formula	symmetry	system	method	remark	E_vac − E_VBM [eV]
trigonal K2Mg2Si2O7	P-31m, trigonal	(10-10) slab, 13.2 Å slab	r2SCAN+rVV10	-	4.4
monoclinic In2Te	C2/m, monoclinic	(110) slab, 8.2 Å slab	HSE06	-	4.6
HfS2	-	free-standing 2D crystal	PBEsol	-	6.3
trigonal ordered In0.5Ga0.5Se	P3m1, trigonal	free-standing 2D crystal, 1L	HSE06@PBE	doubtful	6.2